{"formula": "amorphous oxide with a metal composition of In:Ga:Zn = 2:1:3", "case": "O atom (of a hydroxyl; neighbours Zn at 1.94 Å (which has 5 O), Zn at 1.97 Å (5 O); H at 0.966 Å; 0.97 Å from the defect) at interstitial H (charge -1; as a hydroxyl; nearest metals Zn at 2.3 Å, Zn at 2.4 Å, Ga at 2.7 Å, Zn at 2.9 Å and Ga at 3.0 Å)", "xc": "LAK ΔSCF on r²SCAN geometries", "remark": "a learned potential made the glass; it may ionize in a larger cell; metals trap two of the electrons, and in HSE06 such forms are almost never as stable as charge +1; without the cell's charged background, about 0.2 eV higher per unit of positive charge", "core-level O 1s binding-energy shift (relative to its element's mean in the defect-free film) [eV]": 0.73}
{"formula": "a shorted capacitor of polar (Pca21) Hf0.5Zr0.5O2 (001) between W(110) electrodes", "case": "8 cation planes thick, ordered alloy, bcc W strained to fit the film, abrupt single-domain model, polarization counted from cubic fluorite, with Ru in place of the metal of the electrode's first plane at its top interface, polarized toward the top interface", "xc": "LDA on r²SCAN+rVV10 geometries", "remark": "the same calculation in HSE06 missed its lab check; an electrode reconstructed", "electron barrier (interface that the polarization points away from) [eV]": 1.30, "electron barrier (interface that the polarization points toward) [eV]": 2.12, "hole barrier (interface that the polarization points away from) [eV]": 2.71, "hole barrier (interface that the polarization points toward) [eV]": 1.89}
{"formula": "C", "sg": "Fd-3m", "case": "Zn on C's site, net spin 1 μB at charge -1 and 0 μB at charge -2", "xc": "DD-r²SCAN", "remark": "such values missed their lab check", "vertical emission energy if radiative (electron capture at charge -1) [eV]": 2.27, "vertical photoionization energy (electron release from charge -2) [eV]": 2.60, "vertical emission energy if radiative (hole capture at charge -2) [eV]": 2.99, "vertical photoionization energy (hole release from charge -1) [eV]": 3.31}
{"formula": "amorphous SiO2 terminated with 2.1 OSiMe3 and 2.1 OH per nm²", "case": "C atom (in C6H10; bonded to 2 C, and to Si of the surface) of reacted 3-hexyne (turned into C7H13 (with CH3 from the slab, on Si)), coverage 0.69 per nm²", "xc": "r²SCAN ΔSCF on r²SCAN+rVV10 geometries", "remark": "not checked against measurements; one small patch, and a learned potential made the glass; the surface is metastable, as it has a lower form; other products may be lower", "core-level C 1s binding-energy shift (relative to C bonded to 2 C in gaseous hexyne) [eV]": -1.52, "initial-state part of the C 1s shift (relative to C bonded to 2 C in gaseous hexyne) [eV]": -0.23, "final-state (screening) part of the C 1s shift (relative to C bonded to 2 C in gaseous hexyne) [eV]": -1.29}
{"formula": "C on Si's site with added F near the interface of nitrided SiO2 on the polar faces of 4H-SiC", "case": "5.8 Å into the 4H-SiC from interface 1, the Si face, (0001), of 4H-SiC against nitrided SiO2", "xc": "HSE06", "remark": "one site in one model; this method missed its lab check", "transition level above valence band of 4H-SiC (+1/-1) [eV]": 1.84}
{"formula": "amorphous In-Ga-Zn oxide (In:Ga:Zn = 3:1:1)", "case": "Ga atom (bonded to 4 O; to 5 O without the defect; 3.86 Å from the defect) at an O vacancy holding two H (charge 0; as two H on metals; the missing O was bonded to 2 In and 1 Ga; nearest metals In at 1.8 Å, Ga at 2.0 Å, In at 2.9 Å, Zn at 3.1 Å and In at 3.3 Å)", "xc": "LAK on r²SCAN geometries", "remark": "such values missed their lab check; a learned potential made the glass; includes a lasting rearrangement of the glass", "quadrupole coupling C_Q of ⁷¹Ga [MHz]": -28.3}
{"formula": "the reaction Si2H6* → SiH3SiH2* + H* on Co/Si-terminated CoSi(100) precovered with 3.4 CH2CHCH2 per nm²", "case": "1.17 nm² cell", "xc": "harmonic transition-state theory on RPBE//rev-vdW-DF2", "remark": "the layer rearranges into a higher form than its reference, and a lower one may exist", "log10 of the backward rate constant in s⁻¹ (300 °C, per site at unit coverages)": 12.9, "log10 of the reaction probability per collision from the gas (300 °C, if the layer doesn't block it)": -6.6}
{"formula": "rhodium silicide (RhSi)", "sg": "Pnma", "case": "V_Rh–Br complex, Br next to 6 Si and 1 Rh", "xc": "PBEsol on rescaled r²SCAN geometries", "remark": "not checked against measurements; the lowest interstitial has a host atom off its site, which may take a high barrier to reach; the small cell strains the interstitial, raising its energy", "binding energy of interstitial Br to the vacancy (positive if they attract, without zero-point energy) [eV]": 3.73, "binding energy of interstitial Br to the vacancy (positive if they attract, with zero-point energy from r2SCAN) [eV]": 3.73}